DFT results

HfI4 adsorbed on bare TiN(100), coverage 0.86 per nm², intact / rev-vdW-DF2 / shortest bond from adsorbate Hf to surface N: 2.06 Å